1. orthorhombic PbZrO3 (space group Cmcm), +0.8% uniaxial strain along [100]: PET-OMat-S (machine-learned potential) strain-induced change in total energy 0.612 meV/atom, uniaxial stress σ (positive in tension) 1.676 GPa
2. Cs2MoNaF6 (space group Fm-3m), +2.4% biaxial strain in the (111) plane: PET-OMat-S (machine-learned potential) strain-induced change in total energy 4.163 meV/atom, mean biaxial stress (tension positive) 1.461 GPa
3. monoclinic Y6ScGaN8 (space group C2/m), +3% uniaxial strain along [010], other dimensions held: PET-OMat-S+D3(BJ) (machine-learned potential) strain-induced change in total energy 11.58 meV/atom, uniaxial stress σ (positive in tension) 8.900 GPa
4. Zr2Ni2Ge3Si (space group Pm), +5.4% shear strain between [100] and [010]: MACE-MPA-0 (machine-learned potential) strain-induced change in total energy 6.145 meV/atom, σ_shear 2.281 GPa
5. Ag2BrI (space group C2/m), +1.2% shear strain between [010] and [100]: SevenNet-l3i5 (machine-learned potential) strain-induced change in total energy 0.069 meV/atom, σ_shear 0.068 GPa
6. zinc-blende ZnS (space group F-43m), +3% shear strain between [110] and [001]: Stillinger-Weber (force field) strain-induced change in total energy 1.356 meV/atom, σ_shear 0.752 GPa
7. tetragonal SrLaFe2O6 (space group P4/mmm), -1% uniaxial strain along [001]: MACE-MPA-0 (machine-learned potential) strain-induced change in total energy 0.725 meV/atom, uniaxial stress σ (positive in tension) -1.934 GPa
8. α-NaFeO2-type LiNiO2, -1.5% biaxial strain in the (0001) plane: PET-OMat-S (machine-learned potential) strain-induced change in total energy 3.645 meV/atom, mean biaxial stress (tension positive) -4.567 GPa
9. orthorhombic PdNiGe2 (space group Pmc21), -1.5% biaxial strain in the (001) plane: PET-MAD-S 1.6 (machine-learned potential) strain-induced change in total energy 2.990 meV/atom, mean biaxial stress (tension positive) -2.212 GPa
10. trigonal TaNbMo2Co8 (space group P3m1), -1% uniaxial strain along [1-100]: r²SCAN (remark: doubtful) strain-induced change in total energy 0.962 meV/atom, uniaxial stress σ (positive in tension) -2.352 GPa
11. rhombohedral Ga6AlN3As4 (space group R3m), +2% biaxial strain in the (0001) plane, other dimensions held: PBE+D3(BJ) strain-induced change in total energy 8.388 meV/atom, mean biaxial stress (tension positive) 3.551 GPa
12. monoclinic TiSiO4 (space group C2), +1.5% biaxial strain in the (001) plane, other dimensions held: PBEsol (remark: doubtful) strain-induced change in total energy 6.709 meV/atom
13. Zr2S3Se, isolated sheet, +0.8% biaxial strain in its plane: GFN1-xTB (tight binding) strain-induced change in total energy 1.440 meV/atom, average in-plane stress σ2D (+ tensile, − compressive) 0.739 N/m
14. NbWAsP3 (space group Cm), +2.4% biaxial strain in the (001) plane, other dimensions held: PET-OMAD-S (machine-learned potential) strain-induced change in total energy 19.59 meV/atom, mean biaxial stress (tension positive) 7.882 GPa
15. orthorhombic In3Ga2P3As2 (space group Imm2), +0.75% biaxial strain in the (010) plane: SevenNet-0 (machine-learned potential) strain-induced change in total energy 0.878 meV/atom, mean biaxial stress (tension positive) 0.742 GPa
16. Al3InN4 (space group P63mc), +3% biaxial strain in the (0001) plane, other dimensions held: PBEsol strain-induced change in total energy 26.64 meV/atom, mean biaxial stress (tension positive) 11.70 GPa
17. orthorhombic Fe6Co5Ni (space group Cmmm), +0.5% biaxial strain in the (001) plane: EAM (force field) strain-induced change in total energy 0.208 meV/atom, mean biaxial stress (tension positive) 0.587 GPa
18. rhombohedral SnGeSi6 (space group R3m), +3.6% biaxial strain in the (0001) plane, other dimensions held: PBE strain-induced change in total energy 31.90 meV/atom, mean biaxial stress (tension positive) 5.832 GPa
19. orthorhombic Mn3Co3Sn2 (space group Amm2), -1% biaxial strain in the (001) plane: CHGNet 0.3.0 (machine-learned potential) strain-induced change in total energy 0.903 meV/atom, mean biaxial stress (tension positive) -1.026 GPa
20. ReMn5Pt2 (space group P4/mmm), -3% biaxial strain in the (001) plane: SevenNet-l3i5 (machine-learned potential) (remark: doubtful: it relaxed to a cell whose proportions differ from the given one's by over 8%) strain-induced change in total energy 4.669 meV/atom, mean biaxial stress (tension positive) -2.146 GPa
21. monoclinic ScNi6C2Te2 (space group Pm), +2.4% biaxial strain in the (100) plane: MACE-MPA-0 (machine-learned potential) strain-induced change in total energy 4.703 meV/atom, mean biaxial stress (tension positive) 2.083 GPa
22. trigonal Ta5W5N12 (space group P321), +3% shear strain between [11-20] and [1-100]: MACE-MPA-0 (machine-learned potential) strain-induced change in total energy 3.045 meV/atom, σ_shear 2.979 GPa
23. tetragonal TiNbN2 (space group P4/mmm), -0.8% uniaxial strain along [001]: SCAN strain-induced change in total energy 1.066 meV/atom, uniaxial stress σ (positive in tension) -4.590 GPa
24. orthorhombic PbSnSSe (space group Pmm2), +1.5% shear strain between [010] and [100]: PBE strain-induced change in total energy 0.323 meV/atom, σ_shear 0.243 GPa
25. cubic Fe5Co3 (space group Im-3m), +0.8% biaxial strain in the (001) plane: SevenNet-l3i5 (machine-learned potential) strain-induced change in total energy 0.198 meV/atom, mean biaxial stress (tension positive) 0.409 GPa
26. wurtzite GaP (space group P63mc), +1% uniaxial strain along [11-20], other dimensions held: GFN1-xTB (tight binding) strain-induced change in total energy 0.857 meV/atom, uniaxial stress σ (positive in tension) 1.210 GPa
27. orthorhombic Cu2FeGeS4 (space group Fmm2), +1.5% shear strain between [010] and [001]: SevenNet-l3i5 (machine-learned potential) strain-induced change in total energy 0.417 meV/atom, σ_shear 0.476 GPa
28. rhombohedral ScZnAlO4 (space group R3m), +1.5% biaxial strain in the (0001) plane: rigid-ion Morse (force field) strain-induced change in total energy 4.277 meV/atom, mean biaxial stress (tension positive) 4.186 GPa
29. tetragonal Ge3C (space group P-4m2), +2.4% biaxial strain in the (110) plane: PBEsol (remark: doubtful) strain-induced change in total energy 10.35 meV/atom
30. monoclinic CdZnO2 (space group Cm), +0.5% uniaxial strain along [010]: PBE strain-induced change in total energy 0.075 meV/atom, uniaxial stress σ (positive in tension) 0.393 GPa
31. hexagonal Ga2ScN3 (space group P63mc), +2.4% uniaxial strain along [11-20]: CHGNet 0.3.0+D3(BJ) (machine-learned potential) strain-induced change in total energy 2.431 meV/atom, uniaxial stress σ (positive in tension) 2.546 GPa
32. rhombohedral Ga4TeSe2S (space group R3m), +4.5% biaxial strain in the (0001) plane, other dimensions held: PBE+D3(BJ) strain-induced change in total energy 30.59 meV/atom, mean biaxial stress (tension positive) 4.090 GPa